{"compound": "Ba8AgSn2", "space_group": "C2/m, monoclinic", "method": "DFT-r2SCAN", "mean Ba Bader volume [Å^3]": 40.8, "mean Ag Bader volume [Å^3]": 58.4, "mean Sn Bader volume [Å^3]": 62.8}
{"compound": "CrRh5Ir2", "space_group": "I4/mmm, tetragonal", "method": "DFT-r2SCAN", "saturation magnetic polarisation Js [T]": 0.17, "degree of spin polarisation at the Fermi energy [%]": 15}
{"compound": "MgCo6As3P", "space_group": "P-6m2, hexagonal", "method": "DFT-r2SCAN", "N(EF) [per eV per atom]": 0.31}
{"compound": "calcite-type VBO3", "space_group": "R-3c", "method": "r2SCAN+U", "hole eff. mass (ab plane) [m_e]": 6.1, "hole mass parallel to the c-axis [m_e]": 6.3}
{"compound": "VNiSb", "space_group": "P4/nmm", "method": "DFT-r2SCAN", "unscreened plasma frequency [eV]": 4.71, "Fermi velocity vF (rms) [×10⁵ m/s]": 5.01, "interconnect figure of merit ρλ [×10⁻¹⁶ Ω m²]": 12.2, "minimum plasma energy ħω_p [eV]": 2.51, "largest intraband plasma frequency [eV]": 5.48, "figure of merit ρλ along the optimal transport axis [×10⁻¹⁶ Ω m²]": 9.05}
{"compound": "Rb3Ba2NpS6", "space_group": "C2/m, monoclinic", "method": "DFT-HSE06", "computed Eg^dir [eV]": 1.88}
{"compound": "Au2HfAl", "space_group": "Fm-3m, cubic", "method": "DFT-r2SCAN", "per-atom electron population of the occupied Au(5d) states": 9.5, "band center ε_5d − EF of occupied Au states [eV]": -5.87, "per-atom electron population of the occupied Hf(5d) states": 3.2, "band center ε_5d − EF of occupied Hf states [eV]": -3.55, "per-atom electron population of the occupied Al(3p) states": 2.6, "band center ε_3p − EF of occupied Al states [eV]": -4.14}
{"compound": "La7Pt2Au2", "space_group": "Imm2, orthorhombic", "method": "DFT-r2SCAN", "first-neighbor distance r(La–Pt) [Å]": 2.93, "first-neighbor distance r(La–Au) [Å]": 3.02}